Simulation summary

DFT (PBEsol) run on Y5RuCu4 (space group P4/mmm) finished: elastic constant C33 = 136.1 GPa, elastic constant C44 = 39.99 GPa, Poisson's ratio (Hill average) = 0.294, longitudinal speed of sound in a polycrystal = 4.560 km/s, transverse speed of sound in a polycrystal = 2.463 km/s, elastic Debye temperature = 302.2 K